- MnPtCu2 in I4/mmm, +3% uniaxial strain along [110]: DFT (PBEsol) lowest ω$_{opt}$(Γ) (< 0 if imaginary) 155.3 cm^-1
- PtMgCaGe$_2$ in I$\bar{4}$m2: hybrid DFT (HSE06) lowest ω$_{opt}$(Γ) (< 0 if imaginary) 84.50 cm^-1